Simulation summary

- galena (PbS) (space group Fm-3m): PBEsol polycrystalline shear modulus in the Voigt-Reuss-Hill approximation 31.70 GPa, E_VRH 80.10 GPa, C11 136.6 GPa, C12 16.39 GPa, C44 20.04 GPa, Poisson's ratio (Voigt–Reuss–Hill average) 0.264 [experiment: shear modulus 31.9 GPa (galena, 298 K, isotropic average), Young's modulus 84 GPa (cubic, 293 K, polycrystal average from single-crystal data), C11 126 GPa (cubic, single crystal, 298 K), C12 29.8 GPa (galena, single crystal, 298 K), C44 24.8 GPa (galena, single crystal, 298 K), Poisson's ratio 0.28 (galena, isotropic mean value for mineral)]
- monoclinic NiCoFe2 (space group Cm): SevenNet-0 (machine-learned potential) polycrystalline shear modulus in the Voigt-Reuss-Hill approximation 42.42 GPa, E_VRH 112.8 GPa, Poisson's ratio (Voigt–Reuss–Hill average) 0.330, isotropic aggregate VP 4.395 km/s, transverse sound velocity vt of the polycrystalline aggregate 2.216 km/s, Debye temperature ΘD from the average sound velocity 332.4 K
- TaW2Mo2N5 (space group P-6m2): PET-OMat-S (machine-learned potential) polycrystalline shear modulus in the Voigt-Reuss-Hill approximation 137.6 GPa, E_VRH 364.8 GPa, C11 577.6 GPa, C12 202.5 GPa, C13 249.9 GPa, C33 578.2 GPa
- trigonal MgGeN2 (space group P3m1): PET-MAD-S 1.6 (machine-learned potential) polycrystalline shear modulus in the Voigt-Reuss-Hill approximation 83.70 GPa, E_VRH 208.6 GPa, C11 261.9 GPa, C12 90.48 GPa, C13 53.76 GPa, C33 311.1 GPa